With DFT (PBE), we obtain for Si substituting for Sb in a sheet of Sb2Te3 (5.56% Si) a work function of 4.87 eV.
With MACE-MPA-0 (machine-learned potential), we obtain for CrVAs2 in Pmc21, no. 26 a volume of 15.1 Å³/atom.
Calculations on Mn replacing Sc (MnSc) in half-Heusler SnAuSc (substitution level 1/8) with DFT (PBE) yield a lattice constant a of 6.504 Å, a mean distance from the doped site to its 4 nearest neighbours of 2.806 Å and a change in volume per atom of -0.369 %.
With DFT (PBEsol), we obtain for TaScC2 in R-3m, no. 166 (remark: doubtful: it includes the strain energy of another functional's geometry) a formation energy of -0.82 eV/atom.
Calculations on a neutral Mg vacancy (VMg) in trirutile Ta2MgO6 (36-atom supercell, referenced to the pure elements) with DFT (PBEsol) yield a formation energy of 9.09 eV.
Calculations on the (001) Au surface (4.1 Å thick layer) with rSCAN yield a work function of 5.35 eV. When it is measured, the work function is 5.47 eV (fcc, single crystal, (001) face).
Calculations on TiSrBaO4 in I4mm, no. 107 with revPBE (remark: doubtful) yield a mean electron effective mass of 0.64 m_e.
With HSE06 hybrid DFT, we obtain for a 2D slab of ordered ZrTe0.5Se1.5 a calculated band gap of 0.34 eV.